First-principles data

When YPtSb [F-43m] (-1% biaxial strain in the (001) plane) is calculated with PBE, the energy relative to the unstrained structure is 2.645 meV/atom and the average of the two in-plane principal stresses (tension taken as positive) is -1.761 GPa.